DFT results

Y4Ti3SnO14 [R-3m] | r²SCAN | maximum phonon frequency ω_max at the Gamma point (no NAC): 784 cm-1
cubic RbClO4 [F-43m] | r²SCAN | maximum phonon frequency ω_max at the Gamma point (no NAC): 1103 cm-1
lanthanum oxysulfate [C2/c, No. 15] | r²SCAN | maximum phonon frequency ω_max at the Gamma point (no NAC): 1156 cm-1 | strongest IR line intensity at 770–1250 cm⁻¹ normalized to the sum over the entire spectrum: 14 % | IR intensity of the strongest mode between 770 and 1250 cm⁻¹: 1042 km/mol per formula unit | ΣI_IR/V (770–1250 cm⁻¹): 24.70 km/mol per Å³
CuNa4O3 [Cc, No. 9] | r2SCAN+U | maximum phonon frequency ω_max at the Gamma point (no NAC): 559 cm-1 | ratio of strongest-line to total infrared intensity (I_max/I_tot): 20 % | maximum IR mode intensity: 469 km/mol per formula unit | volume-normalised total infrared band strength: 19.98 km/mol per Å³ | frequency ω of the phonon with the highest infrared intensity: 524 cm-1